Y<sub>4</sub>AuSe<sub>3</sub> (Cmmm, #65) by r2SCAN => Y 4d PDOS per atom integrated over occupied states 2.1, normalized first moment of the occupied Y 4d projected density of states about E<sub>F</sub> -3.03 eV, Au 5d PDOS per atom integrated over occupied states 9.5, normalized first moment of the occupied Au 5d projected density of states about E<sub>F</sub> -5.31 eV, Se 4p PDOS per atom integrated over occupied states 4.6, normalized first moment of the occupied Se 4p projected density of states about E<sub>F</sub> -4.72 eV
Fe<sub>7</sub>Al<sub>12</sub> (P-1, #2) by r2SCAN => Fe 3d PDOS per atom integrated over occupied states 6.9, normalized first moment of the occupied Fe 3d projected density of states about E<sub>F</sub> -2.54 eV, Al 3p PDOS per atom integrated over occupied states 2.3, normalized first moment of the occupied Al 3p projected density of states about E<sub>F</sub> -4.23 eV
RbEuPSe4 (P2_1/m) by r2SCAN+rVV10 => Rb 4p PDOS per atom integrated over occupied states 6.0, rubidium 4p band centre (filled states only, valence band top at zero) -12.24 eV, Eu 5d PDOS per atom integrated over occupied states 1.4, Eu 4f PDOS per atom integrated over occupied states 6.9, europium 4f band centre (filled states only, valence band top at zero) -0.07 eV, P 3p PDOS per atom integrated over occupied states 2.9
La<sub>2</sub>Au<sub>4</sub>InSn<sub>3</sub> (P-4m2, #115) by r2SCAN => Sn 5p PDOS per atom integrated over occupied states 2.9, normalized first moment of the occupied Sn 5p projected density of states about E<sub>F</sub> -3.27 eV